Calculated properties

| formula | space group | system | method | remark | result |
|---|---|---|---|---|---|
| amorphous In-Zn-O with In:Zn = 1:5 | - | 11 O atoms (those within 4 Å of the defect) at an O vacancy (charge 0; the missing O was bonded to 2 In and 2 Zn; nearest metals In at 1.2 Å, Zn at 2.0 Å, In at 2.5 Å, Zn at 2.7 Å and Zn at 3.6 Å) | r2SCAN meta-GGA | not checked against measurements; a learned potential made the glass | average initial-state O 1s core-level binding energy shift relative to the same atoms in the defect-free structure 0.00 eV |
| c-BN | - | vacancy-C pair (V_N–C_N), q = +1, point group Cs | HSE06 at r²SCAN's lattice | - | length of the shortest C–B bond at the defect center 1.493 angstrom |
| intermediate of the gas-phase ligand exchange Sc(Me-amd)Cp2 + AlH3 → ScHCp2 + AlH2(Me-amd) | - | singlet, with both the old and the new bonds; Me-amd: N,N'-dimethylacetamidinate | ωB97M-V//ωB97X-D3(BJ) | not checked against measurements | H_rel (298 K, separated reactants as zero) -152.0 kJ/mol |
| Ga_Al near the Al2O3/Al0.25Ga0.75N(0001) interface | - | 2.8 Å into the amorphous Al2O3 from interface 1, the Ga face, (0001), of Al0.25Ga0.75N against Al2O3, at a site bonded to 6 O, Fermi level at the VBM of Al0.25Ga0.75N, against α-Ga and fcc Al | r2SCAN meta-GGA | one site in one model; not checked against measurements | E_form(q = 0) 3.28 eV |
| clean RuAl(110) | - | surface Ru atom (bonded to 6 Al and 4 Ru, and to C of the adsorbate; 0.1 Å above the adsorbate-free surface's top heavy atom; one of 4 alike) beside intact adsorbed MgCp2, surface coverage 1.00 nm⁻² | r²SCAN+rVV10 | partly dissociated, with a bond stretched by over 18%; at best metastable, as a reacted form is lower | d_min(Ru–Al) 2.56 angstrom; longest Ru–Al bond length 2.64 angstrom; shortest Ru–Ru bond length 2.83 angstrom; longest Ru-Ru bond distance 3.12 angstrom; surface–adsorbate Ru–C bond length 2.43 angstrom |
| baddeleyite-type HfO2 | - | F-Ca pair (F_O–Ca_Hf), charge 0, spin 1/2, on the O site with 3 Hf at a mean 2.08 Å, about C1 symmetry, nucleus: Ca with 1 F at 2.23 Å and 6 O at 2.25 to 2.38 Å, part of the defect, 2.35 Å from the atom with the most spin | DD-PBE0 on HSE06 geometries | this charge is never the stable one; the sign means little, as η is near 1 | CQ(⁴³Ca) 3.36 MHz |
| amorphous In-Ga oxide (In:Ga = 1:2) | - | Ga atom (bonded to 4 O; 3.56 Å from the defect) at interstitial H (charge -1; as H on metal; nearest metals Ga at 1.5 Å, In at 2.7 Å, Ga at 2.8 Å, Ga at 3.5 Å and Ga at 3.6 Å) | r2SCAN meta-GGA | such values missed their lab check; a learned potential made the glass; usually not the lowest form at this charge; includes a lasting rearrangement of the glass | ⁷¹Ga C_Q 18.6 MHz; electric field gradient asymmetry parameter 0.71 |
| an O vacancy near the interface of amorphous SiO2 on β-Ga2O3(-201) | - | 1.7 Å into the β-Ga2O3 from interface 2, at a site bonded to 3 Ga | HSE06 hybrid DFT | one site in one model; a metastable level; includes a wider rearrangement of the stack; this method missed its lab check | (+1/0) CTL referenced to the VBM of β-Ga2O3 2.87 eV; transition level below conduction band of β-Ga2O3 (+1/0) 1.32 eV; defect level (+1/0) above EV of a-SiO2 3.25 eV; thermodynamic transition level (+1/0), energy below the conduction band minimum of amorphous SiO2 4.23 eV |
| rutile GeO2 | P42/mnm | Os on Ge's site, net spin 2 μB at charge 0 and 1 μB at charge -1 | HISS | such values missed their lab check | reorganisation energy λ for q = 0, starting at the q = -1 equilibrium geometry 0.81 eV; Huang–Rhys factor in charge state 0, starting from the geometry of charge state -1 9.7; energy of the effective phonon mode at charge 0, 1D configuration coordinate for the 0/-1 transition 79 meV; reorganisation energy λ for q = -1, starting at the q = 0 equilibrium geometry 0.80 eV; Huang–Rhys factor in charge state -1, starting from the geometry of charge state 0 9.6; energy of the effective phonon mode at charge -1, 1D configuration coordinate for the 0/-1 transition 78 meV |
| CoFe | Pm-3m | in shear on (112) along [-1-11], other stresses relaxed | GGA-PBEsol | - | strain perpendicular to the slip plane at a shear strain of 19.2% 4.0 %; strain perpendicular to the slip plane at a shear strain of 21% 4.3 % |
| amorphous In-Ga-Zn-O (In:Ga:Zn = 2:1:3) | - | O atom (bonded to 3 In and 1 Ga; 2.84 Å from the defect) at an O vacancy holding two H (charge 0; as two H on metals; the missing O was bonded to 1 Ga and 3 Zn; nearest metals Zn at 1.9 Å, Zn at 2.0 Å, Zn at 2.5 Å, Ga at 3.2 Å and Zn at 3.3 Å) | r2SCAN meta-GGA | not checked against measurements; a learned potential made the glass; with the core hole its sign may differ | initial-state chemical shift of the O 1s binding energy from its mean in the defect-free film 0.15 eV; initial-state ΔBE(O 1s) vs. the same atom without the defect 0.00 eV |
| ordered Hf0.5Zr0.5O2 | Pc, No. 7 | Sc-Sc pair (Sc_Hf–Sc_Hf), polar orthorhombic phase, Hf and Zr in alternate (001) planes, charge -1, spin 1/2, about C1 symmetry, nucleus: Sc with 7 O at 2.06 to 2.30 Å, part of the defect, 2.25 Å from the atom with the most spin | r²SCAN on HSE06 geometries | not checked against measurements; this charge is never the stable one | eQV_zz/h at the ⁴⁵Sc nucleus 14.2 MHz |
| the gas-phase dissociation InCl2(SMe)⁺ → InCl2 + SMe⁺ (rearranged) | - | - | ωB97M-V//ωB97X-D3(BJ) | not checked against measurements | D(0 K) 1.46 eV |
| Ru(0001), with a quarter layer of O in hcp hollows (2×2) | - | C atom (in CH3O; bonded to 3 H and O) of the adsorbed product of the step MeOH → OMe* + H* (MeOH dissociates at a bond to H), coverage 0.99 per nm² | RPBE ΔSCF on r²SCAN+rVV10 geometries | the product may have lower forms | C 1s BE (vs. EF, one-point calibration to experiment) 285.81 eV |
| 6-atom Re nanocluster on adsorbate-free beta-Mo2N(001) | - | lowest-energy structure found, unreacted with the surface | GGA-PBEsol | the same calculation in r2SCAN+rVV10 missed its lab check; a larger cell may hold a lower, longer shape; rests on an intact structure that is metastable against reacting with the surface | energy gain per atom on clustering of isolated adatoms (positive if clustering is favourable) 1.17 eV; E_detach (one atom to an isolated adatom) 1.28 eV; formation energy per metal atom (reference: bulk metal) 1.58 eV; cohesive energy per atom of the adsorbed cluster, including its bonding to the surface, vs. free atoms (positive = bound) 7.20 eV; E_frag (4 + 2 atoms, fragments adsorbed) 2.96 eV; E_frag (3 + 3 atoms, fragments adsorbed) 3.09 eV |
| individual aluminum adatom on the surface of monolayer 1T-SnS2 | - | - | r²SCAN+rVV10 | this method missed its lab check on barriers; a lower route may have been missed; may depend on the cell and k-mesh | adatom migration barrier for hopping in the most favorable direction 1.535 eV |